{"formula": "Ti2Cu4Ni2B", "sg": "I4/mmm", "xc": "HSE", "formation energy from the elements [eV per atom]": 0.1}
{"formula": "LuHAt2", "sg": "P63/mmc, No. 194", "xc": "r2SCAN+rVV10", "remark": "doubtful: it includes the strain energy of another functional's geometry", "formation energy from the elements [eV per atom]": -1.3}
{"formula": "ScPt2Si2", "sg": "I4/mmm, No. 139", "xc": "vdW-DF-C09", "formation energy from the elements [eV per atom]": -0.9}
{"formula": "TiSi5C6", "sg": "P3m1, No. 156", "xc": "MS-B86bl", "formation energy from the elements [eV per atom]": -0.2}
{"formula": "TiMn7Ge4", "sg": "C2/m, No. 12", "xc": "LDA", "remark": "doubtful: it includes the strain energy of another functional's geometry", "formation energy from the elements [eV per atom]": -0.1}
{"formula": "CsLiS", "sg": "P63/mmc, No. 194", "xc": "PET-OMAD-S (machine-learned potential)", "formation energy from the elements [eV per atom]": -1.2}
{"formula": "CaMgSc4In6", "sg": "C2/m, No. 12", "xc": "GGA-PBEsol", "formation energy from the elements [eV per atom]": -0.4}
{"formula": "PtNiSi2", "sg": "Pmn21", "xc": "r²SCAN", "formation energy from the elements [eV per atom]": -0.6}